Computed values

iron zinc germanide Fe6ZnGe in P4/mmm by HSE (remark: doubtful: it relaxed to a cell whose proportions differ from the given one's by over 8%) -> net magnetic moment 2.1 μB/atom
Fe2Ni2Ga in R-3m by HSE12s -> net magnetic moment 1.7 μB/atom
FeCuC5N6O in I4mm, -2.4% biaxial strain in the (001) plane by HSE -> net magnetic moment 0.1 μB/atom
manganese tantalum gallium carbide MnTaGaC in P-3m1 by GGA-PBEsol -> net magnetic moment 0.5 μB/atom